crystal	symmetry	method	result
Y₆Ni₂₃	P3m1, #156	DFT (r2SCAN)	B0 143 GPa
Pd₆SiTe₂	P6̄2m, #189	DFT (PBEsol)	shear modulus 11 GPa; Young's modulus 33 GPa
MgIr₂O₆(101) surface	P4₂/mnm, #136	DFT (r2SCAN)	γ_surf 1.72 J m-2
Be6BCl3F12	R3m	DFT (r2SCAN)	B0 31 GPa